Simulation summary

sodium magnesium zinc antimonide NaMg2Zn2Sb3 (R-3m) by HSE06 → calculated band gap 1.1 eV
lanthanum cobalt boride LaCo4B (P6/mmm), non-spin-polarized by r2SCAN → ρ 8.55 g/cc, E_coh 4.79 eV atom⁻¹, DOS at E_F 1.23 per eV per atom
FeSi (Pnma) by r2SCAN → ρ 5.79 g/cc, energy relative to competing phases 99 meV per atom, E_coh 4.84 eV atom⁻¹, DOS at E_F 0.50 per eV per atom [expt.: FeSi (cubic, P213): density = 6.1 g/cm³ (298 K)]
intermetallic La6Co13Pb (I4/mcm) by r2SCAN → atomic volume 19 Å³/atom
lithium oxalate (P-1) by HSE06 → calculated band gap 5.1 eV
barium cobalt oxide BaCo2O4 (P2_1) by r²SCAN+U → atomic volume 16 Å³/atom
Tl5Nb2S4Br9 (Immm) by r2SCAN → atomic volume 30 Å³/atom
Ti3W2O11Cl2 (P1) by r²SCAN+rVV10 → shear elastic modulus 39 GPa, Young's modulus 99 GPa